With GGA-PBEsol, we obtain for Sr3La (Pm-3m, cubic) (remark: doubtful: the cell and its end members may not have kept one structure) a ΔE_mix vs. Fm-3m Sr and Fm-3m La of 184.3 meV/atom.